Calculated properties

At the r2SCAN+rVV10 level, the reaction O-Co(iPr-amd)* + N2H4 → O-Co(NHNH2)* + HiPr-amd (co-reactant's ligand exchange; following O-H* + Co(iPr-amd)2 → O-Co(iPr-amd)* + HiPr-amd; the grafted Co is bonded to one O and one OH of the surface; iPr-amd = N,N'-diisopropylacetamidinato) on alpha-cristobalite SiO2 (101) surface, single silanol coverage 4.9 /nm² (1.63 nm² cell) (remark: not checked against measurements; the reference surface isn't in its lowest form; the reference surface relaxed to a lower form) shows an adsorption energy before reaction (negative if bound) of -1.38 eV, a reaction energy (from the separated reactants to the separated products) of 0.56 eV, a reaction energy (from the separated reactants to the separated products, at the best site found) of 0.39 eV, a reaction energy (from the separated reactants to the adsorbed products, before desorption) of -1.24 eV and a desorption energy of the gaseous product of 1.79 eV.
According to r²SCAN, Rh substituting for Si at the vacancy-type Frank partial dislocation in Si (elemental silicon) (space group Fd-3m, No. 227) (Burgers vector 1/3⟨111⟩, line along ⟨110⟩, fault plane (111), core structure: 5/7 ring, with every atom fourfold, one defect per 15.4 Å of line) has a distance from Rh to its nearest atom (at the core, charge 0) of 2.26 Å, a Löwdin charge of Rh (at the core, charge 0) of 0.20 e, a Hirshfeld moment of Rh (at the core, charge 0) of 0.17 μB, a distance of its best site from the core's centre (charge 0) of 1.1 Å and an excess Voronoi volume of its best site in the clean core (charge 0) of -5.0 %.
According to r²SCAN, an O atom (bonded to 2 Ga and 1 Zn; 3.32 Å from the defect) at interstitial H (charge +1; as a hydroxyl; nearest metals Ga at 2.4 Å, Ga at 2.5 Å, Zn at 2.8 Å, Zn at 2.8 Å and Ga at 3.0 Å) in amorphous Ga-Zn-O with Ga:Zn = 1:1 (remark: such values missed their lab check; a learned potential made the glass) has a quadrupole coupling C_Q of ¹⁷O of 5.79 MHz and a field-gradient asymmetry η of 0.22.
At the r2SCAN on HSE06 geometries level, In_{Sn}–Al_{Sn} in cassiterite (stannic oxide) (charge -1, spin 1/2, about Cs symmetry) shows a net spin on all the Al atoms of -0.01 electrons, a net spin on all the In atoms of -0.01 electrons, a net spin on all the O atoms of 1.03 electrons and a net spin on all the Sn atoms of -0.01 electrons.
At the r2SCAN+rVV10 level, HNMe2 adsorbed on bare 4H-SiC(11-20) (coverage 0.93 per nm², intact) shows a deformation energy of the surface of 0.30 eV, a deformation energy of the adsorbate of 0.09 eV, an interaction energy of the deformed adsorbate and surface of -2.76 eV and a nonlocal dispersion term of the adsorption energy of -0.32 eV.
According to LAK with a full core hole on r2SCAN geometries, an O atom (neighbours Ga at 1.92 Å (which has 6 O), Ga at 2.04 Å (5 O), In at 2.12 Å (6 O), In at 2.28 Å (6 O)) in amorphous indium gallium zinc oxide with an atomic ratio of In:Ga:Zn = 1:4:1 (defect-free, quenched sample 8, 1 eV broadening, energy scale calibrated to ZnO's measured peak) (remark: such values missed their lab check; a learned potential made the glass) has an onset of the O K-edge absorption (where the cross-section reaches 0.25 Mb) of 532.60 eV, a centroid of the O K-edge absorption (over 528 to 548 eV) of 538.80 eV, a peak energy of the O K-edge absorption (1st of 3 peaks) of 534.3 eV, a peak energy of the O K-edge absorption (2nd of 3 peaks) of 538.5 eV and a peak energy of the O K-edge absorption (3rd of 3 peaks) of 540.5 eV.
At the B3LYP-D4/C-PCM level, the second intermediate that forms as the H2PO4⁻ ion splits the Si–N bond of an aqueous Si(NH2)(OH)2-NH2 cluster used to model Si3N4 (3 further explicit waters, etchant at 1 mol/L, associative path; at this point: adduct) shows a Si-N distance (bond to the leaving group) of 1.994 Å.
According to LAK on r2SCAN geometries, a Ga atom (bonded to 5 O; to 4 O without the defect; 2.33 Å from the defect) at an O vacancy holding one H (charge +1; as H on metal; the missing O was bonded to 3 Ga; nearest metals Ga at 1.6 Å, Ga at 1.9 Å, Ga at 2.3 Å, Ga at 3.2 Å and Ga at 3.6 Å) in amorphous Ga-Zn-O with Ga:Zn = 5:1 (remark: such values missed their lab check; a learned potential made the glass; includes a lasting rearrangement of the glass) has a quadrupole coupling C_Q of ⁷¹Ga of 20.3 MHz.
At the DD-PBE0 on r2SCAN geometries level, an extra Ni atom in amorphous GeSe (mean over cells' lowest sites) (remark: not checked against measurements; a learned potential made the glass; an electronic state is unsure; charge or spin leaves the guest in some cells; inside a band) shows a transition level above valence band (+3/+2) of -0.10 eV.
At the RPBE//rev-vdW-DF2 level, SiH3SiH2(ads) → SiH3(ads) + SiH2(ads) on Mo3Si(110) (Si termination, O precoverage 5.9 nm⁻²) (1.35 nm² cell) (remark: the layer rearranges into a higher form than its reference, and a lower one may exist) shows a reverse activation barrier from the separately adsorbed products of 0.65 eV and an energy of the transition state less that on the clean surface, both relative to the gas of 0.37 eV.
According to transition-state theory with Eckart tunneling on PBE0-D3(BJ)//ωB97X-D3(BJ), the ligand swap between (COD)PtH(CH3) and AlH3 in the gas phase, forming (COD)PtH2 + AlH2(CH3) (cod: 1,5-cyclooctadiene) (remark: not checked against measurements; in ωB97M-V at 300 °C it's limited by collisions, so only an upper bound; one step's saddle wasn't found in DFT; overstated, as the saddle lies below the reactants) has a log10 of the rate constant in cm³ molecule⁻¹ s⁻¹ (100 °C, high-pressure limit) of -9.4, a log10 of the rate constant in cm³ molecule⁻¹ s⁻¹ (200 °C, high-pressure limit) of -9.3, a log10 of the rate constant in cm³ molecule⁻¹ s⁻¹ (300 °C, high-pressure limit) of -9.3 and a log10 of the rate constant in cm³ molecule⁻¹ s⁻¹ (400 °C, high-pressure limit) of -9.6.
At the DLPNO-CCSD(T)/CBS//B3LYP-D4 plus ωB97M-V/SMD solvation level, Si-Cl scission by OH⁻ (aq., Si(SiH3)3-Cl cluster for post-halogen-etch Si) (2 further explicit waters, etchant at 1 mol/L, direct path with no adduct) (remark: this method missed its lab check; rough, as its top isn't a saddle) shows a Gibbs energy barrier at 25 °C (largest rise from the reactants or any minimum reached first) of 37.3 kJ/mol and a log10 of the Eyring rate per bond in s⁻¹ (25 °C, 1 mol/L of etchant) of 6.3.
At the r2SCAN+rVV10//rev-vdW-DF2 level, SiHCl3 adsorbed on Si-terminated IrSi(011) (axes b < a < c) with 19.1 Ir per nm² adsorbed beforehand (1.57 nm² cell) (remark: the same calculation in rev-vdW-DF2 missed its lab check on clean surfaces; the surface itself rearranges; it may split as it lands) shows an adsorption energy (negative if bound) of -0.87 eV.
At the r²SCAN level, Sc on Mg's site next to Ti on Mg's site in MgO (space group Fm-3m) (in its lowest form at each charge) (remark: the supercell may bias an open shell's anisotropy; not checked against measurements) shows a lowest principal value of the elastic dipole (positive if it expands the crystal) (charge +1, Fermi level at the valence band top) of 5.0 eV, a middle principal value of the elastic dipole (positive if it expands the crystal) (charge +1, Fermi level at the valence band top) of 7.8 eV and a highest principal value of the elastic dipole (positive if it expands the crystal) (charge +1, Fermi level at the valence band top) of 9.8 eV.
At the ωB97X-D3(BJ) level, the gas-phase protolysis Ru(MeCp)2 + HI → Ru(MeCp)I + MeCpH (MeCpH: 1-methylcyclopentadiene) shows a Ru-I distance (new bond in the first product) of 2.55 Å, a Ru-I Mayer bond order (new bond in the first product) of 0.97, a Hirshfeld charge on the Ru in the first product of 0.27 e, a H-C distance (new bond in the second product) of 1.11 Å and a H-C Mayer bond order (new bond in the second product) of 0.92.
According to HSE06, Ca on Hf's site next to Ta on Hf's site in monoclinic HfO2 (space group P21/c) (charge -2, spin 1/2, about C1 symmetry, nucleus: Hf with 7 O at 2.05 to 2.24 Å, 3.41 Å from the atom with the most spin) (remark: hardly checked against measurements for such a metal; the isotropic part lacks core polarization) has an isotropic ¹⁷⁷Hf hyperfine coupling a of 18.6 MHz and an axial ¹⁷⁷Hf hyperfine coupling b (A∥ = a + 2b) of -0.32 MHz.
At the HSE06 on r2SCAN+rVV10 geometries level, polar Pca2₁ ZrO2 with cation-site Y and anion-site Cl fractions of 6.25% and 3.12% respectively (stress-free, one quasi-random Zr30Y2O62Cl2 cell, uniform polarization reversal through the tetragonal structure) shows a theoretical band gap (at the transition state) of 5.19 eV.
According to RPBE//rev-vdW-DF2, the reaction Si(CH3)(CHCH2)* → SiCH3* + CH2CH* on Al/Cu-terminated θ-CuAl2(101) (remark: the surface itself rearranges) has an activation barrier from the adsorbed reactant of 0.57 eV.
At the LAK on r2SCAN geometries level, an In atom (bonded to 6 O at 2.07 to 2.65 Å) in amorphous In-Ga-O with In:Ga = 2:1 (defect-free, quenched sample 5) (remark: such values missed their lab check, which had only other elements; a learned potential made the glass) shows a quadrupole coupling C_Q of ¹¹⁵In of 318 MHz.
At the r²SCAN level, an O atom (neighbours Ga at 1.86 Å (which has 5 O), In at 2.06 Å (6 O), In at 2.06 Å (3 O); 3.83 Å from the defect) at an O vacancy (charge +1; the missing O was bonded to 1 In and 2 Ga; nearest metals In at 2.1 Å, Ga at 2.2 Å, Ga at 2.4 Å, Ga at 2.8 Å and Ga at 2.8 Å) in amorphous In-Ga-O with In:Ga = 1:5 (remark: not checked against measurements; a learned potential made the glass; this form is never the stable one in HSE06) shows an isotropic ¹⁷O hyperfine coupling of -72.1 MHz, a principal ¹⁷O hyperfine value (smallest in size) of -60.5 MHz, a principal ¹⁷O hyperfine value (middle in size) of -60.8 MHz and a principal ¹⁷O hyperfine value (largest in size) of -94.9 MHz.
At the binary-encounter-Bethe (BEB) theory on G0W0 levels//ωB97X-D3(BJ) level, gaseous GaF2(NH2) (name: amidodifluorogallium) (remark: not checked against measurements) shows an electron energy at the peak of the ionization cross section of 104 eV.
According to rev-vdW-DF2, Ni(CH2CHCH2)Cp adsorbed on Ni-terminated δ-Ni2Si(100) (axes b < a < c) precovered with 2.9 N(CH3)2 per nm² (1.05 nm² cell) has a net Bader charge on the adsorbate of -0.61 e, a work function change on adsorption of 0.05 eV and a highest harmonic wavenumber of the adsorbate of 3161 cm-1.
According to G0W0@ωB97X-D3(BJ)//ωB97X-D3(BJ), gaseous Ru(CO)2(NH3) (name: amminedicarbonylruthenium) (remark: not checked against measurements) has a binding energy of occupied level 7 (counted from the highest, with levels of like energy grouped) of 14.5 eV, a binding energy of occupied level 8 (counted from the highest, with levels of like energy grouped) of 14.9 eV, a binding energy of occupied level 9 (counted from the highest, with levels of like energy grouped) of 17.6 eV, a binding energy of occupied level 10 (counted from the highest, with levels of like energy grouped) of 18.2 eV, a binding energy of occupied level 11 (counted from the highest, with levels of like energy grouped) of 18.4 eV and a binding energy of occupied level 12 (counted from the highest, with levels of like energy grouped) of 29.6 eV.
According to rev-vdW-DF2 with HSE06 band edges, a Ga_{La} center in rhombohedral lanthanum aluminum oxide (with the pure elements as reservoirs) (remark: not checked against measurements) has a formation energy with Fermi level in mid gap of 6.78 eV and a most stable charge with Fermi level in mid gap of 0.00 e.